Calculated properties

| formula | symmetry | case | functional | remark | surface energy [J/m2] |
|---|---|---|---|---|---|
| Ga4AlSb5 | Imm2 | (100) surface, 8.7 Å film | revTPSS | doubtful: it includes the strain energy of another functional's geometry | 0.51 |